DFT results

[r2SCAN+rVV10] M-phase (P21/c) ZrO2 (001) film with 6 layers of metal ions and vacuum on both sides, 2×1 cell, bare, 1 Ca_Zr + 1 V_O per 54 Å² cell, dopants in the second cation layer (remark: not checked against measurements; includes a move of the O vacancy to the surface): solution energy (taking up rock-salt CaO and giving off monoclinic ZrO2) = 0.389 eV per Ca, change on doping in the vacuum-level step (face near the dopants minus far face) = -1.16 eV
[LDA on r2SCAN+rVV10 geometries] free-standing wurtzite (P6_3mc) ZnO(0001) slab with 7 cation layers, 2×2 supercell, 2 × (OH⁻ on the +P face, H⁺ on the −P face), 1 Ca_Zn per 36 Å² cell in the outermost −P cation layer (remark: not checked against measurements): solution energy (taking up rock-salt CaO and giving off wurtzite ZnO) = 0.444 eV per Ca